* La2MnRh3Ge4 [P-4m2]: r²SCAN Mn quadrupolar coupling constant CQ (absolute value) 4.03 MHz, Mn NQR frequency ν_NQR (highest line) 1.21 MHz
* MgIn2Ga [P4/mmm]: r²SCAN In quadrupolar coupling constant CQ (absolute value) 66.3 MHz, In NQR frequency ν_NQR (highest line) 10.7 MHz, Vzz at the Ga nucleus 2.05 ×10²¹ V/m², quadrupole asymmetry parameter for gallium 0.00, Ga quadrupolar coupling constant CQ (absolute value) 8.49 MHz, Ga NQR frequency ν_NQR (highest line) 4.25 MHz
* C7H4OBr2 [P21/m]: r²SCAN+rVV10 Br quadrupolar coupling constant CQ (absolute value) 552 MHz, Br NQR frequency ν_NQR (highest line) 278 MHz
* TaCoAs [Pnma]: r²SCAN Co quadrupolar coupling constant CQ (absolute value) 16.7 MHz, Co NQR frequency ν_NQR (highest line) 3.56 MHz, Vzz at the As nucleus 3.15 ×10²¹ V/m², quadrupole asymmetry parameter for arsenic 0.20, As quadrupolar coupling constant CQ (absolute value) 23.7 MHz, As NQR frequency ν_NQR (highest line) 11.9 MHz
* Pt2NiAl [P4/mmm]: r²SCAN Al quadrupolar coupling constant CQ (absolute value) 0.715 MHz, Al NQR frequency ν_NQR (highest line) 0.215 MHz
* LaMgIrGe2 [I-4m2]: r²SCAN Mg quadrupolar coupling constant CQ (absolute value) 1.85 MHz, Mg NQR frequency ν_NQR (highest line) 0.554 MHz, Vzz at the Ge nucleus 7.71 ×10²¹ V/m², quadrupole asymmetry parameter for germanium 0.78, Ge quadrupolar coupling constant CQ (absolute value) 36.5 MHz, Ge NQR frequency ν_NQR (highest line) 5.77 MHz
* CuAsO3 [R-3]: r²SCAN As quadrupolar coupling constant CQ (absolute value) 13.8 MHz, As NQR frequency ν_NQR (highest line) 6.89 MHz, Vzz at the O nucleus -11.4 ×10²¹ V/m², quadrupole asymmetry parameter for oxygen 0.76, O quadrupolar coupling constant CQ (absolute value) 7.05 MHz, O NQR frequency ν_NQR (highest line) 1.94 MHz
* MoSb4O12 [I4/mmm]: r²SCAN+U Sb quadrupolar coupling constant CQ (absolute value) 181 MHz, Sb NQR frequency ν_NQR (highest line) 50.1 MHz
* Zn2VO3(PO4) [Cm]: r²SCAN V quadrupolar coupling constant CQ (absolute value) 10.5 MHz, V NQR frequency ν_NQR (highest line) 2.21 MHz, Vzz at the P nucleus 3.46 ×10²¹ V/m², quadrupole asymmetry parameter for phosphorus 0.24
* Mg4Rh3Cu [I4/mmm]: r²SCAN Cu quadrupolar coupling constant CQ (absolute value) 5.58 MHz, Cu NQR frequency ν_NQR (highest line) 2.79 MHz
* Sr2ZnIn7 [P-4m2]: r²SCAN Zn quadrupolar coupling constant CQ (absolute value) 10.8 MHz, Zn NQR frequency ν_NQR (highest line) 3.24 MHz
* CaAu2Al2 [I4/mmm]: r²SCAN Al quadrupolar coupling constant CQ (absolute value) 1.64 MHz, Al NQR frequency ν_NQR (highest line) 0.493 MHz
* La4CoAl [P2_1/m]: r²SCAN Al quadrupolar coupling constant CQ (absolute value) 2.05 MHz, Al NQR frequency ν_NQR (highest line) 0.596 MHz
* Ca2ScPd4Sn3 [P-4m2]: r²SCAN Sc quadrupolar coupling constant CQ (absolute value) 15.5 MHz, Sc NQR frequency ν_NQR (highest line) 3.33 MHz
* ZrCoNi [Imma]: r²SCAN Co quadrupolar coupling constant CQ (absolute value) 26.0 MHz, Co NQR frequency ν_NQR (highest line) 5.47 MHz, Vzz at the Ni nucleus -3.42 ×10²¹ V/m², quadrupole asymmetry parameter for nickel 0.20, Ni quadrupolar coupling constant CQ (absolute value) 13.4 MHz, Ni NQR frequency ν_NQR (highest line) 6.74 MHz
* Ba7ZnBi2O2 [I4/mmm]: r²SCAN+rVV10 Bi quadrupolar coupling constant CQ (absolute value) 116 MHz, Bi NQR frequency ν_NQR (highest line) 19.3 MHz, Vzz at the O nucleus 2.14 ×10²¹ V/m², quadrupole asymmetry parameter for oxygen 0.00, O quadrupolar coupling constant CQ (absolute value) 1.32 MHz, O NQR frequency ν_NQR (highest line) 0.397 MHz